According to r2SCAN, NaInTe2 (space group I4/mcm, #140) (at p = 2 GPa) has a mean electron effective mass of 0.23 electron masses.

According to LDA, Se3Cl2 (space group P21/c, #14) (uniaxially strained by +1.2% along [100]) (remark: doubtful) has a mean electron effective mass of 1.03 electron masses.

According to LDA, CuHFCl (space group R3m, #160) (+1% isotropic strain within the (0001) plane) has a mean electron effective mass of 0.35 electron masses.

According to PBEsol, Zr3Si3N8 (space group R-3m) has a mean electron effective mass of 0.50 electron masses.

According to PBE, ordered MgGe0.5Si0.5N2 (space group Pc, #7) (uniaxially strained by +2.4% along [100]) has a mean electron effective mass of 0.29 electron masses.

At the optB88-vdW level, MoSSe (space group P-6m2, #187) shows a mean electron effective mass of 0.66 electron masses.

At the PBEsol level, MoSeTe (space group P-6m2, #187) (remark: doubtful) shows a mean electron effective mass of 0.47 electron masses.

According to PBEsol+D3(BJ), tetragonal lithium indium oxide (+3% (001) biaxial strain, out-of-plane dimension fixed) has a mean electron effective mass of 0.29 electron masses.